DFT results

## MgCu2-type Rh2Ba, wavelength: 633, thickness: 10
PBEsol results
lowest principal plasma energy: 3.77 eV
reflectance at 633 nm: 64 %
plasmonic quality factor −ε1/ε2 at 633 nm: 0.38
CIE L*: 80
red–green coordinate a*: -1
b*: 16

## CdMgCa in P4/nmm, #129, wavelength: 800, thickness: 10
PBEsol results
lowest principal plasma energy: 3.89 eV
principal plasma energy ratio ħω_p,mid/ħω_p,max: 1
reflectance at 800 nm: 83 %
plasmonic quality factor −ε1/ε2 at 800 nm: 1.61
CIE L*: 88
red–green coordinate a*: 1

## Ba4Ge in Pm-3m, #221
r2SCAN results
lowest principal plasma energy: 1.29 eV
flat-surface solar absorptance: 51 %
plasmonic quality factor −ε1/ε2 at 555 nm: 0.42
reflectance at 555 nm: 48 %
daylight transmittance at a film thickness of 10 nm: 48 %
reflectivity difference ΔR between polarisations at λ = 555 nm: 0 points

## GaNiGe in F-43m, #216, wavelength: 300, thickness: 10
PBEsol results
lowest principal plasma energy: 7.21 eV
principal plasma energy ratio ħω_p,mid/ħω_p,max: 1
reflectance at 300 nm: 49 %
plasmonic quality factor −ε1/ε2 at 300 nm: 0.20
CIE L*: 82
red–green coordinate a*: -7

## Pt3Sc4 in P4/mmm, #123, wavelength: 633, thickness: 10
PBEsol results
lowest principal plasma energy: 3.94 eV
reflectance at 633 nm: 64 %
plasmonic quality factor −ε1/ε2 at 633 nm: 0.91
CIE L*: 76
red–green coordinate a*: 2
b*: 31

## TaO2 in I41/amd
r2SCAN results
lowest principal plasma energy: 2.26 eV
flat-surface solar absorptance: 36 %
plasmonic quality factor −ε1/ε2 at 633 nm: 0.00
reflectance at 633 nm: 69 %
daylight transmittance at a film thickness of 10 nm: 69 %
reflectivity difference ΔR between polarisations at λ = 633 nm: 51 points

## Pt4Mg3Sb4 in P-43m, #215
r2SCAN results
lowest principal plasma energy: 5.36 eV
flat-surface solar absorptance: 30 %
plasmonic quality factor −ε1/ε2 at 633 nm: 2.45
reflectance at 633 nm: 79 %
daylight transmittance at a film thickness of 10 nm: 71 %

## CsTlI3 in Cmcm
r2SCAN+rVV10 results
lowest principal plasma energy: 1.17 eV
flat-surface solar absorptance: 79 %
plasmonic quality factor −ε1/ε2 at 633 nm: 0.00
reflectance at 633 nm: 24 %

## BaSbTe2 in P4/mmm, wavelength: 532, thickness: 10
PBEsol results
lowest principal plasma energy: 5.26 eV
reflectance at 532 nm: 56 %
plasmonic quality factor −ε1/ε2 at 532 nm: 0.54
CIE L*: 81
red–green coordinate a*: 2
b*: 11

## C49 ZrSi2, wavelength: 633, thickness: 10
PBEsol results
lowest principal plasma energy: 2.59 eV
principal plasma energy ratio ħω_p,mid/ħω_p,max: 0.92
reflectance at 633 nm: 54 %
plasmonic quality factor −ε1/ε2 at 633 nm: 0.00
CIE L*: 79
red–green coordinate a*: -1

## AlAg2Li2 in R-3m, #166
r2SCAN results
lowest principal plasma energy: 6.36 eV
flat-surface solar absorptance: 18 %
plasmonic quality factor −ε1/ε2 at 350 nm: 0.00
reflectance at 350 nm: 29 %
daylight transmittance at a film thickness of 10 nm: 48 %
reflectivity difference ΔR between polarisations at λ = 350 nm: 6 points

## Pt3SrB2 in P6/mmm, #191
r2SCAN results
lowest principal plasma energy: 3.49 eV
flat-surface solar absorptance: 39 %
plasmonic quality factor −ε1/ε2 at 532 nm: 0.37
reflectance at 532 nm: 58 %
daylight transmittance at a film thickness of 10 nm: 32 %
reflectivity difference ΔR between polarisations at λ = 532 nm: 35 points

## ZnBN in R-3m, #166
r2SCAN+rVV10 results
lowest principal plasma energy: 0.01 eV
flat-surface solar absorptance: 49 %
plasmonic quality factor −ε1/ε2 at 633 nm: 0.00
reflectance at 633 nm: 39 %

## O3-TiNaS2 in R-3m, #166
r2SCAN results
lowest principal plasma energy: 0.05 eV
flat-surface solar absorptance: 72 %
plasmonic quality factor −ε1/ε2 at 633 nm: 0.00
reflectance at 633 nm: 17 %
daylight transmittance at a film thickness of 10 nm: 82 %
reflectivity difference ΔR between polarisations at λ = 633 nm: 5 points

## NbZrYN3 in P3m1, #156, wavelength: 633, thickness: 10
PBEsol results
lowest principal plasma energy: 5.06 eV
reflectance at 633 nm: 74 %
plasmonic quality factor −ε1/ε2 at 633 nm: 1.25
CIE L*: 85
red–green coordinate a*: -3
b*: 22

## Bi2SrLi2 in P4/nmm, #129
r2SCAN+rVV10 results
lowest principal plasma energy: 0.79 eV
flat-surface solar absorptance: 46 %

## ordered Na0.5Li0.5Pd in P-6m2, #187, wavelength: 633, thickness: 10
r2SCAN results
lowest principal plasma energy: 3.68 eV
reflectance at 633 nm: 57 %
plasmonic quality factor −ε1/ε2 at 633 nm: 0.62
CIE L*: 81
red–green coordinate a*: -3
b*: 6

## ordered Ba0.5Sr0.5Tl3 in P4/mmm, #123, wavelength: 633, thickness: 10
PBE results
lowest principal plasma energy: 5.83 eV
reflectance at 633 nm: 83 %
plasmonic quality factor −ε1/ε2 at 633 nm: 2.34
CIE L*: 90
red–green coordinate a*: 4
b*: 5

## cubic NbC, wavelength: 633, thickness: 10
PBEsol results
lowest principal plasma energy: 7.58 eV
principal plasma energy ratio ħω_p,mid/ħω_p,max: 1
reflectance at 633 nm: 43 %
plasmonic quality factor −ε1/ε2 at 633 nm: 0.04
CIE L*: 70
red–green coordinate a*: 0.00

## Au5Ca3 in P-62m, #189, wavelength: 633, thickness: 10
PBEsol results
lowest principal plasma energy: 4.77 eV
principal plasma energy ratio ħω_p,mid/ħω_p,max: 1
reflectance at 633 nm: 58 %
plasmonic quality factor −ε1/ε2 at 633 nm: 0.87
CIE L*: 81
red–green coordinate a*: -5

## Ta2SiCS4 in P-3m1, #164
r2SCAN+rVV10 results
lowest principal plasma energy: 0.17 eV
flat-surface solar absorptance: 60 %
plasmonic quality factor −ε1/ε2 at 633 nm: 0.00
reflectance at 633 nm: 21 %

## NaMo2S4 in Pnnm
r2SCAN results
lowest principal plasma energy: 0.90 eV
flat-surface solar absorptance: 69 %
plasmonic quality factor −ε1/ε2 at 633 nm: 0.00
reflectance at 633 nm: 29 %
daylight transmittance at a film thickness of 10 nm: 52 %
reflectivity difference ΔR between polarisations at λ = 633 nm: 17 points

## Zn5Li4Si3 in P-6m2, #187, wavelength: 633, thickness: 10
PBEsol results
lowest principal plasma energy: 3.69 eV
reflectance at 633 nm: 59 %
plasmonic quality factor −ε1/ε2 at 633 nm: 0.00
CIE L*: 83
red–green coordinate a*: 1
b*: -7

## SnCdPt in F-43m, #216, wavelength: 633, thickness: 10
r2SCAN results
lowest principal plasma energy: 7.14 eV
principal plasma energy ratio ħω_p,mid/ħω_p,max: 1
reflectance at 633 nm: 71 %
plasmonic quality factor −ε1/ε2 at 633 nm: 1.42
CIE L*: 76
red–green coordinate a*: 17